Simulation summary

Formula, Space group, Theory, Result
Y5Zn4Ga, P4/mmm, DFT (r2SCAN), unscreened Drude plasma energy 3.69 eV; unscreened plasma energy (minimum over polarisation directions) 3.04 eV; lowest-energy plasmon 12.96 eV; αs (opaque sample) 46 %; luminous transmittance T_lum for a 10 nm thin film 24 %; spectral width of the indefinite-permittivity range 0.00 eV
Sc2PdCu, P4/mmm, DFT (r2SCAN), shear modulus 40.6 GPa; Young's modulus 108 GPa; Poisson's ratio 0.33; density ρ 6.20 g/cm3; bulk modulus (K) 108 GPa; universal anisotropy 0.13